Simulation summary

half-Heusler ThPtSn | HSE06 hybrid DFT | calculated least direct gap 1.24 eV
SrPb(CO3)2 in Cm | HSE06 hybrid DFT | calculated least direct gap 5.65 eV | calculated band gap with spin-orbit coupling 4.96 eV